Calculated properties

YScInN3 [No. 156], neutral Sc vacancy (V_Sc) (site 2 of 2), 36-atom cell
functional: hybrid DFT (HSE06)
remark: doubtful
total spin magnetic moment of the cell: 3 Bohr magnetons

SnW3S4Se4 [No. 187]
functional: hybrid DFT (HSE06)
calculated band gap: 0.0 eV

ordered PbS0.8Se0.2 [No. 12]
functional: PET-OMat-S (machine-learned potential)
remark: without LO-TO splitting
highest phonon wavenumber at q = 0 (without LO–TO splitting): 206 cm⁻¹

NbWMoSi6 [No. 42], (100) slab, 4.6 Å film
functional: DFT (PBEsol)
work function: 4.3 eV